First-principles data

formula & space group & method & remark & formation enthalpy [eV per atom] \\
\hline
Sc$_{3}$RhGaAl$_{2}$Sn$_{2}$ & No. 38 & SevenNet-0 (machine-learned potential) & - & -0.7 \\
PbSn$_{4}$STe$_{4}$ & No. 139 & rev-vdW-DF2 & - & -0.4 \\
Ge4Si9C & Cm & r2SCAN & - & 0.1 \\
CsRbInBiI6 & F-43m & HSE06 & - & -1.1 \\
Y$_{2}$Pt$_{2}$Sn & No. 127 & PBEsol & - & -1.1 \\
FeCuO & No. 129 & r2SCAN & not the ground state; doubtful: it includes the strain energy of another functional's geometry & -0.6 \\
La$_{2}$Zn$_{2}$SiGe & No. 12 & PET-OMAD-S (machine-learned potential) & - & -0.7 \\
Hf$_{4}$C$_{2}$AsS & No. 187 & BEEF-vdW & doubtful: it includes the strain energy of another functional's geometry & -1.2 \\
ZrTi$_{3}$Nb$_{3}$ & No. 11 & vdW-DF-cx & doubtful: it includes the strain energy of another functional's geometry & 0.1 \\
Ti$_{8}$Ta & No. 139 & optPBE-vdW & doubtful: it includes the strain energy of another functional's geometry & 0.1 \\
SrPdAl$_{3}$ & No. 107 & optB88-vdW & doubtful: it includes the strain energy of another functional's geometry & -0.6 \\
SrCa$_{2}$LaIr & No. 123 & OFR2 & doubtful: it includes the strain energy of another functional's geometry & -0.3 \\